First-principles data

Formula & Symmetry & System & Functional & Remark & Formation energy [eV/atom] & observed \\
\hline
Ba2InNbO6 & P4/mmm, #123 & - & revPBE & doubtful: it includes the strain energy of another functional's geometry & -2.48 & - \\
PrLiOS & P4/nmm, #129 & - & DFT (PBEsol) & - & -2.44 & - \\
MgCaZnO3 & P3m1 & - & DFT (PBEsol) & - & -2.28 & - \\
In3PSb2 & P3m1 & - & SevenNet-0 (machine-learned potential) & - & -0.11 & - \\
Mg2AsCl & R3m, #160 & - & DFT (PBE) & - & -0.83 & - \\
CoIr2Si6 & P-3m1, #164 & - & DFT (PBEsol) & - & -0.55 & - \\
AsGa2AlSb4 & P-4m2 & - & DFT (PBEsol) & - & 0.06 & - \\
SrTa2V2O11 & R-3m, #166 & - & PBE+U & - & -3.01 & - \\
SnSSe & - & 2D form & DFT (PBE) & - & -0.34 & - \\
SrCaZr2O6 & P4/mmm, #123 & - & DFT (PBEsol) & - & -3.28 & - \\
SnZnTe2 & P-6m2 & - & rev-vdW-DF2 & - & -0.16 & - \\
InAuO & Cmme, #67 & - & PBE+D3(BJ) & - & -0.23 & - \\
CuInSe2 & C2/m, #12 & - & DFT (PBEsol) & doubtful: it includes the strain energy of another functional's geometry & -0.28 & CuInSe2 (I-42d): formation enthalpy = -200 kJ/mol \\
CoNiAl & Cm, #8 & - & DFT (PBE) & - & -0.30 & - \\
TiSiC2 & P3m1 & - & DFT (PBEsol) & doubtful: it includes the strain energy of another functional's geometry & -0.12 & - \\
cubic Laves phase ZrNi2 & - & - & PBE+rVV10L & doubtful: it includes the strain energy of another functional's geometry & -0.43 & - \\
Pb3SSe2 & P-3m1, #164 & - & LAK & doubtful: it includes the strain energy of another functional's geometry & -0.69 & - \\
FeB-type HfSi & Pnma & - & SCAN & doubtful: it includes the strain energy of another functional's geometry & -0.81 & formation enthalpy = -34 kcal/mol (298 K, listed as formation energy) \\
SrCaTi2O6 & P4mm, #99 & - & r2SCAN meta-GGA & - & -3.44 & - \\
zinc-blende TaN & F-43m, #216 & - & SevenNet-l3i5 (machine-learned potential) & - & -0.72 & TaN (hexagonal): formation enthalpy = -252.5 kJ/mol \\
InTaC2 & P63mc, #186 & - & DFT (PBE) & doubtful: it includes the strain energy of another functional's geometry & 0.45 & - \\
Na2PdF6 & Fm-3m, #225 & - & DFT (PBEsol) & - & -1.95 & - \\
Ta4Nb2N3 & C2/m, #12 & - & MACE-MPA-0 (machine-learned potential) & - & -0.90 & - \\
SnNbMoSe6 & P3m1 & - & rev-vdW-DF2 & - & -0.47 & - \\
Hf3ReS8 & Pmm2 & - & PBE+D3(BJ) & - & -1.24 & - \\
Be4MnZn & F-43m & - & PET-OMat-S (machine-learned potential) & - & -0.08 & - \\
RhNi2Ag & P3m1, #156 & - & PET-OMat-S (machine-learned potential) & - & 0.20 & - \\
CoAg & P-3m1, #164 & - & MACE-MPA-0 (machine-learned potential) & - & 0.28 & - \\
Zr3TiO8 & Pmm2, #25 & - & r2SCAN meta-GGA & doubtful: it includes the strain energy of another functional's geometry & -3.60 & - \\
L12 TaRh3 & - & - & vdW-DF-cx & - & -0.61 & - \\
Hf2ZrSnS8 & I-42m, #121 & - & r2SCAN meta-GGA & - & -1.30 & - \\
WSe3 & Cmcm, #63 & - & r2SCAN meta-GGA & doubtful: it includes the strain energy of another functional's geometry & 0.16 & - \\